First-principles data

We ran r2SCAN on a Ga atom (bonded to 4 O; 3.09 Å from the defect) at interstitial H (charge -1; as a hydroxyl; nearest metals Zn at 2.5 Å, In at 2.7 Å, Ga at 2.9 Å, In at 3.0 Å and In at 3.0 Å) in amorphous InGaZnO4 (cooled at 270 K/ps) (remark: such values missed their lab check; a learned potential made the glass; it may ionize in a larger cell; metals trap two of the electrons, and in HSE06 such forms are almost never as stable as charge +1) and found that its C_Q(⁷¹Ga) is -18.4 MHz and its quadrupolar asymmetry parameter η$_{Q}$ is 0.76.